First-principles data

At the r2SCAN level, La2(CN2)3 in C2/c shows a theoretical density of 4.27 g cm⁻³, a signed distance to the hull of all other phases (positive above) of 22 meV per atom and a cohesive energy E_c of 6.30 eV/atom. According to r2SCAN+rVV10 with HSE06 band edges, P6_3/mmc K3As(0001) covered by P6_3mc CdS(11-20) has a valence band offset (CdS relative to K3As) of -1.79 eV and a conduction band offset (CdS relative to K3As) of -0.332 eV. At the r2SCAN+rVV10 level, a Co(0001)/fluorite-structured PbF2(111) stack shows an equilibrium interface separation d_eq of 2.15 Å. According to r2SCAN+rVV10, a Sr(111)/anti-rutile-structured Ti2N(110) stack has an ideal work of separation of 1.62 J/m^2, a W_adh (upper limit 2 × metal surface energy) of 0.859 J/m^2, a contact angle of 0 degrees and an equilibrium interface separation d_eq of 2.29 Å. According to r2SCAN+rVV10 with HSE06 band edges, F-43m ZnS(110) covered by Fm-3m Li2Te(110) has a valence band offset (Li2Te relative to ZnS) of 0.762 eV and a conduction band offset (Li2Te relative to ZnS) of 0.278 eV. At the r2SCAN level, NiSi/InAlAs2(001) shows a γ_int of 1.28 J/m^2. According to r2SCAN+rVV10 with HSE06 band edges, P-3m1 SnS2(0001) covered by Fm-3m RbCl(100) has a valence band offset (RbCl relative to SnS2) of 0.235 eV and a conduction band offset (RbCl relative to SnS2) of 4.24 eV. According to r2SCAN+rVV10, Pnma ScAlO3(100) with a Pm-3m YZn(110) overlayer (remark: this method failed a lab check: work of separation) has an ideal work of separation of 2.08 J/m^2. According to r2SCAN+rVV10 with HSE06 band edges, P3_221 SiO2(10-11) covered by Pm-3m Ca3PN(110), lattice match 2 has a valence band offset (Ca3PN relative to SiO2) of 4.08 eV and a conduction band offset (Ca3PN relative to SiO2) of -2.17 eV. At the r2SCAN+rVV10 level, the 1L-Sb2Te3/Ir(111) interface shows a work of separation without relaxation of 1.87 J/m^2, an interfacial separation d_int of 2.29 Å, a contact work function of 5.56 eV and a vacuum level shift on adding the 2D layer of -1.05 eV. At the HSE06 with r2SCAN's spin-orbit shift level, WSi2N4 on GaSe shows a calculated bandgap of GaSe of 2.98 eV and a calculated bandgap of WSi2N4 of 2.73 eV. According to r2SCAN+rVV10, R-3m Sb2Te2Se(0001) with a Fm-3m Pt(111) overlayer has a shortest film–substrate distance of 2.55 Å and an interface dipole (ID) of 1.30 eV. At the r2SCAN+rVV10 with HSE06 band edges level, Fm-3m BaSe(100) covered by I-43d Sc4C3(100) shows a valence band offset (Sc4C3 relative to BaSe) of 2.29 eV and a conduction band offset (Sc4C3 relative to BaSe) of 0.592 eV. According to r2SCAN+rVV10, I4/mmm Ca4Sb2O(001) with a Fm-3m NbN(100) overlayer (remark: this method failed a lab check: work of separation) has an ideal work of separation of 0.990 J/m^2. According to r2SCAN+rVV10, a stack of two InS monolayers has an out-of-plane interlayer stiffness of 46.1 GPa/nm, a shear stiffness of 13.6 GPa/nm and a vertical separation Δz from the lower layer's top atom to the upper layer's bottom atom of 3.04 Å. According to dielectric-dependent PBE0, the interface between a-Ga2O3 and 4H-SiC (remark: a learned potential made the glass) has a calculated gate dielectric bandgap of 4.69 eV. At the r2SCAN+rVV10 with HSE06 band edges level, I4/mmm HfH2(112) deposited on Ia-3 Sc2O3(100) (remark: this method failed a lab check: a barrier's change between two metals on one substrate) shows a Schottky barrier height for electrons of 0.918 eV and a Schottky barrier height for holes of 4.77 eV. According to r2SCAN+rVV10, P-3m1 SrMg2As2(0001) with a F-43m BP(110) overlayer, lattice match 2 has an ideal work of separation of 0.521 J/m^2, a shortest film–substrate distance of 2.73 Å and an interface dipole (ID) of 0.872 eV. According to HSE06 with spin–orbit coupling, the interface of ZnO with CdZnO (25% Cd), (10−10) orientation, at the in-plane lattice constant of Cd0.25Zn0.75O has a conduction band offset (Cd0.25Zn0.75O relative to ZnO) of -0.385 eV, a calculated bandgap of ZnO of 2.32 eV and a calculated bandgap of Cd0.25Zn0.75O of 1.90 eV. According to r2SCAN+rVV10 with HSE06 band edges, I4_1/amd YPO4(100) covered by R-3m KTbS2(0001) (remark: 4f levels left out) has a valence band offset (KTbS2 relative to YPO4) of 6.04 eV and a conduction band offset (KTbS2 relative to YPO4) of 1.31 eV. According to r2SCAN+rVV10 with HSE06 band edges, Fm-3m Au(100) on Fm-3m BaS(100) (remark: this method failed a lab check: a barrier's change between two metals on one substrate) has a Schottky barrier height for electrons of 1.03 eV and a Schottky barrier height for holes of 2.03 eV. According to r2SCAN, Al on CdZnTe2(110) has a γ_int of 0.812 J/m^2. According to r2SCAN+rVV10, P-62m NaO(0001) with a P6_3/mmc Mg(10-10) overlayer has a shortest film–substrate distance of 1.93 Å and an interface dipole (ID) of 2.08 eV. At the r2SCAN+rVV10 level, P2_1/c TaON(100) with a R-3c Cr2O3(01-12) overlayer shows an ideal work of separation of 3.12 J/m^2, a shortest film–substrate distance of 1.86 Å and an interface dipole (ID) of -1.37 eV.